First-principles data

Calculations on a neutral Ge atom on In's site in clean InAs (110) (1.57 nm² supercell) with rev-vdW-DF2//r2SCAN+rVV10 (remark: r2SCAN+rVV10 missed its lab check) yield a total-energy difference E<sub>surface</sub> layer − E<sub>6th</sub> layer of -0.26 eV, an E(layer 2) − E(layer 6) of -0.06 eV, a total-energy difference E<sub>3rd</sub> layer − E<sub>6th</sub> layer of -0.07 eV and a ΔE(6→4), negative when favorable of -0.01 eV.
Calculations on a defect pair of a substitutional zinc impurity at the aluminum site and a substitutional chlorine impurity at the oxygen site in alpha-Al<sub>2</sub>O<sub>3</sub> (R-3c) (charge 0, atom: Al with 5 O at 1.78 to 2.01 Å and 1 Cl at 2.13 Å, 2.1 Å from the defect) with HSE06 ΔSCF on r2SCAN geometries (remark: such values missed their lab check, which had only other elements) yield a ΔE<sub>B</sub>(Al 2p) relative to the perfect crystal of 0.03 eV.
Calculations on a defect pair of the gallium vacancy and a substitutional silicon impurity at the gallium site in GaAs (charge 0, spin 1, about C1 symmetry, nucleus: As with 1 Si at 2.36 Å and 2 Ga at 2.46 to 2.48 Å, 3.9 Å from the atom with the most spin) with PBEsol on HSE06 geometries (remark: the ground state is unsure) yield a spin density integrated over the atom's Voronoi cell of 0.069 electrons.
With r²SCAN, we obtain for a Zn atom (bonded to 3 O; to 4 O without the defect; 1.70 Å from the defect) at an O vacancy holding one H (charge -1; as H on metal; the missing O was bonded to 1 In and 2 Zn; nearest metals Zn at 1.7 Å, In at 1.9 Å, Zn at 2.0 Å, Zn at 3.1 Å and Zn at 3.4 Å) in amorphous In-Zn oxide (In:Zn = 1:1) (remark: such values missed their lab check; a learned potential made the glass; it may ionize in a larger cell; metals trap two of the electrons, and in HSE06 such forms are almost never as stable as charge +1) a ⁶⁷Zn NQCC (C_Q) of 19.7 MHz and an electric field gradient asymmetry parameter of 0.65.
Calculations on the band of the symmetric Si-Cl stretch of Cl bonded to Si (one mode per cell) at the reacting site after the step O-SiMe3* + Si2Cl6 → O-Si(SiCl3)Cl2* + SiMe3Cl (earlier: SiMe3(NMe2) binds at O-H and loses NMe2 as HNMe2; SiCl3 = trichlorosilyl) on SiO<sub>2</sub>(101) (α-cristobalite, 4.9 single silanols/nm²) (1.6 nm² surface cell) with rev-vdW-DF2 (remark: the product may have lower forms) yield an average bond length for the stretching mode of 2.059 Å.
Calculations on an ordered monolayer of the thiol C11H24OS (R-SH → RS* + ½ H2, R = 11-hydroxyundecyl) on bare Au(111) surface (5.49 molecules/nm², 2 per cell) with BEEF-vdW on rev-vdW-DF2 geometries (remark: this kind of calculation missed its lab check; without the metal adatoms that real thiolates bind; such changes were mostly too negative; without the herringbone reconstruction) yield an overlayer-induced change in work function ΔW of -0.64 eV.
With PBEsol on r2SCAN geometries, we obtain for vacancy-mediated niobium diffusion in Mo<sub>2</sub>C (Pbcn) (replacing molybdenum, paired with a molybdenum vacancy, with a < c < b) (remark: not checked against measurements) a solute–vacancy binding enthalpy at 0 K (positive when the pair is bound) of 0.02 eV.
With r²SCAN, we obtain for a defect pair of a substitutional zirconium impurity at the hafnium site and a substitutional fluorine impurity at the oxygen site in o-HfO<sub>2</sub> (Pca2<sub>1</sub>) (ground-state configuration in each charge state) (remark: not checked against measurements) a relaxation volume for q = +1, E<sub>F</sub> at the VBM of 1.1 Å^3, a relaxation volume ΔV<sub>rel</sub> of the +1 charge state, Fermi energy at the conduction band edge of 2.9 Å^3, a dE_f/dε_∥ ((001) biaxial strain, tension positive, charge state +1, E<sub>F</sub> = E<sub>VBM</sub>) of -23 meV/% and a rate of change of formation energy with axial tensile strain, stress applied along [100] only, charge +1, electron chemical potential at the valence band maximum of -26 meV/%.
Calculations on a defect pair of a substitutional hafnium impurity at the aluminum site and a substitutional carbon impurity at the nitrogen site in AlN (ground-state configuration in each charge state) with DD-r2SCAN (remark: not checked against measurements) yield an algebraically smallest eigenvalue of P<sub>ij</sub>, the elastic dipole tensor, in the 0 charge state (positive if the crystal expands) of 9.1 eV, an intermediate eigenvalue of the elastic dipole tensor in charge state 0 (positive for lattice expansion) of 19.0 eV and an elastic dipole tensor, max. principal value (q = 0, > 0 for expansion) of 19.0 eV.
Calculations on a shorted capacitor of wurtzite Al0.67Sc0.33N (0001) between Ti-ended TiN(111) electrodes (8 cation planes thick, ordered alloy with zigzag chains of the rarer cation, rock-salt TiN strained to fit the film, single domain, with Ga in place of all the outermost cations at its top interface, at the bottom electrode) with LDA on r2SCAN+rVV10 geometries (remark: the same calculation in r2SCAN+rVV10 missed its lab check; the electrode is strained by up to 5.6%; an interface reacted; carriers spilled into the film in r2SCAN+rVV10, so barriers and fields reflect a pinned band edge, not the interface; includes any change in the interface's bonding) yield a change in electron Schottky barrier height on polarization reversal (P away from minus toward the electrode) of -1.25 eV.
With r2SCAN+rVV10//rev-vdW-DF2, we obtain for Si<sub>3</sub>H<sub>8</sub> adsorbed on Ru/Si-terminated CsCl-type RuSi(110) precovered with 14.4 Si per nm² (supercell area of 0.97 nm²) (remark: the same calculation in rev-vdW-DF2 missed its lab check on clean surfaces) a chemisorption or physisorption energy (negative if bound) of -0.52 eV.
Calculations on a Ga atom (bonded to 5 O and 1 H; to 5 O without the defect; 1.89 Å from the defect) at interstitial H (charge -1; as H on metal; nearest metals In at 1.8 Å, Ga at 1.9 Å, Ga at 2.7 Å, Ga at 3.2 Å and In at 3.2 Å) in amorphous In-Ga-Zn oxide (In:Ga:Zn = 2:1:1) with r²SCAN (remark: not checked against measurements; a learned potential made the glass; the structure isn't a minimum in HSE06; usually not the lowest form at this charge; includes a lasting rearrangement of the glass; without the cell's charged background, about 0.2 eV higher per unit of positive charge; with the core hole its sign may differ) yield a Ga 1s binding energy shift in the initial-state approximation, relative to the Ga mean in the pristine film of 0.26 eV and a Ga 1s binding energy shift in the initial-state approximation, relative to the same atom without the defect of 0.17 eV.
With optB88-vdW//rev-vdW-DF2, we obtain for the reaction 2 Al(CH3CH(CH2)CH3)3(g) + 1/2 [Cu(iPr-amd)]2(g) → CuAl(s) + Al(CH3CH(CH2)CH3)2(iPr-amd)(g) + 4 CH3C(CH2)CH3(g) + 2 H2(g) (iPr-amd: N,N'-diisopropylacetamidinate) (remark: this method missed its lab check, putting depositions too far uphill) an electronic energy of reaction of 0.36 eV, a Gibbs free energy change at 200 °C for gaseous reactants and products each at 1 bar of -3.31 eV, a Gibbs free energy change at 300 °C for gaseous reactants and products each at 1 bar of -3.96 eV and a Gibbs free energy change at 400 °C for gaseous reactants and products each at 1 bar of -4.61 eV.
Calculations on the reaction Rh(cod)(Cp)* → Rh(cyclo[CCHCHCHCH])(cod)* + H* on Rh(211) precovered with 1.1 (Cp) per nm² (1.78 nm² cell, cod: 1,5-cyclooctadiene) with RPBE//rev-vdW-DF2 yield a saddle-point energy with respect to the gaseous reactant of 1.83 eV and a ΔE<sub>a</sub>,app (covered − clean), with gas-phase reference states of 1.17 eV.
Calculations on rs-CaO (16-f.u. supercell, 1 Ca replaced with Be) (fully relaxed, space group R3m, pseudocubic a ≤ b ≤ c, single-domain response at constant strain, 0 K) with r2SCAN+rVV10 with PBEsol's Born charges and ε∞ (remark: this method missed its lab check) yield a Tr(ε<sub>static</sub>)/3 of 13.3, a static dielectric tensor component ε<sub>aa</sub> of 13.3, a static relative permittivity along the b axis of 13.3 and a static relative permittivity along the c axis of 13.3.
With HISS, we obtain for an O vacancy near the o-HfO<sub>2</sub>(100)/a-SiO<sub>2</sub> interface (2-coordinated site (all Si) in amorphous SiO<sub>2</sub>, 4.4 Å away from interface 1) (remark: one site in one model; a metastable level in HSE06; the same calculation in HSE06 missed its lab check) an E<sub>t</sub> − E<sub>V</sub> (+1/0, o-HfO<sub>2</sub>) of 4.99 eV.